{"compound": "InAl2BAs4", "space_group": "Cm", "method": "r²SCAN", "atomic volume [A^3/atom]": 21.8}
{"compound": "RhCr", "space_group": "Pmma", "method": "vdW-DF3-opt2", "atomic volume [A^3/atom]": 12.6}
{"compound": "InAuGeS4", "space_group": "I-4", "method": "GGA-PBEsol", "atomic volume [A^3/atom]": 23.3}
{"compound": "SnZnAsP", "space_group": "I212121", "system": "+2.4% uniaxial strain along [100]", "method": "GGA-PBEsol", "remark": "doubtful: the gap is so narrow that the bands may be inverted", "conduction-band effective mass [m_0]": 0.02}